Calculated properties

* Fe<sub>2</sub>Co<sub>3</sub> (R-3m), (0001) slab, film thickness 8.1 Å: GGA-PBEsol (remark: doubtful) magnetocrystalline anisotropy per area of the film (positive for an easy axis) 1.005 mJ/m²
* Ru<sub>2</sub>CoAl<sub>2</sub> (I4/mmm), (001) slab, film thickness 21.1 Å: GGA-PBEsol (remark: doubtful) magnetocrystalline anisotropy per area of the film (positive for an easy axis) 1.117 mJ/m²